Simulation summary

compound & space group & system & theory & surface energy [J/m²] \\
\hline
Al2Pd5Si & Pbam & (031) facet & DFT-LDA & 1.8 \\
SrRh4As12 & Im-3 & (301) surface & r2SCAN meta-GGA & 0.9 \\